crystal & symmetry & case & method & remark & PL FWHM (0 K, hole capture, initial charge -1) [eV] \\
\hline
monoclinic HfO2 & P21/c & N on O's site, on the O site with 3 Hf neighbours at a mean 2.08 Å, net spin 1 μB at charge 0 and 0 μB at charge -1, in a metastable form at charge -1 & HISS & one charge is never the lowest (negative U); the host also self-traps holes; such values missed their lab check & 0.55 \\